Q: What does optB88-vdW//rev-vdW-DF2 give for the surface reaction Hf(NH2)I3(ads) → Hf(HI)(NH)I2(ads) on HfN(100) with Hf/N termination (remark: the same calculation in rev-vdW-DF2 missed its lab check)?
A: The activation barrier from the adsorbed reactant is 2.82 eV.

Task: estimate the DFT (PBEsol) result for an isolated Co atom adsorbed on Cu(111) covered by two pseudomorphic Ni overlayers (remark: the same calculation in r2SCAN+rVV10 missed its lab check on metal adatoms; the added element's arrangement is assumed).
Answer: adsorption energy from the free atom (negative if bound) -4.471 eV

Q: What does DD-PBE0 on HSE06 geometries give for a Ta–Al defect pair (Ta(Hf)–Al(Zr)) in ordered Hf0.5Zr0.5O2 [Pc, #7] (polar orthorhombic phase, Hf and Zr in alternate (001) planes, charge -1, spin 1/2, about C1 symmetry, nucleus: Hf with 7 O at 2.04 to 2.25 Å, 3.49 Å from the atom with the most spin)?
A: The net spin on the atom (in its Voronoi cell) is 0.003 electrons.

Q: What does HSE06 on r²SCAN geometries give for an In atom (bonded to 6 O; 3.58 Å from the defect) at interstitial H (charge -1; as H on metal; nearest metals In at 1.8 Å, In at 2.3 Å, In at 2.4 Å, In at 3.6 Å and In at 3.7 Å) in In-Zn-O in the amorphous phase (In:Zn at. ratio 5:1) (remark: such values missed their lab check, which had only other elements; a learned potential made the glass; usually not the lowest form at this charge; includes a lasting rearrangement of the glass)?
A: The quadrupole coupling C_Q of ¹¹⁵In is -165 MHz.

Q: What does r²SCAN+rVV10 give for a short-circuited Ru(0001)/ZrO2(111)/Ru(0001) capacitor with a polar Pca2_1 film (6 cation planes thick, hcp Ru strained to fit the film, abrupt single-domain model, polarization counted from cubic fluorite, with 1/2 O added and 1/2 H added for each outermost cation at its top interface) (remark: not checked against measurements)?
A: The difference between the polarities in the two interfaces' mean electron barrier (polarized up minus down) is 0.07 eV, the energy difference between the polarities (polarized up minus down) is -0.49 J/m² and the voltage on the top electrode that makes both polarities equally stable (to first order) is 0.67 V.

Q: What does DFT (PBEsol) give for the band of the rock of CH3 bonded to C (mixed with the C-C stretch of CH3 bonded to C; the 2nd highest in wavenumber of 3 such; 5 modes per cell) at the reacting site after the step O-H* + Mo(NtBu)2(NMe2)2 → O-Mo(NtBu)2(NMe2)* + HNMe2 on (101)-oriented alpha-cristobalite SiO2 with 4.9 Q3 Si-OH surface sites per nm² (1.6 nm² cell) (remark: not checked against measurements; the product may have lower forms; rough, from few k-points)?
A: The infrared intensity (per cell, summed over both in-plane directions) is 2.7 km/mol.

Q: What does transition-state theory on PBEsol give for a single Sb atom adsorbed at the B step edge (triangular microfacet) of Pt(111) (remark: the same calculation in r2SCAN+rVV10 missed its lab check on barriers)?
A: The rate per path of hopping on the terrace (25 °C) is 1.5e+07 s⁻¹, the rate per path of hopping on the terrace (100 °C) is 1.6e+08 s⁻¹, the rate per path of hopping on the terrace (250 °C) is 2.6e+09 s⁻¹ and the rate per path of hopping on the terrace (400 °C) is 1.2e+10 s⁻¹.

Q: What does DFT (r2SCAN) give for a single interstitial Ni atom in a-Si2N2O (charge +1, mean over cells' lowest sites) (remark: a learned potential made the glass; the guest binds to a flaw of the glass in some cells)?
A: The Bader charge of Ni is 0.65 e and the net spin moment is 1 μB.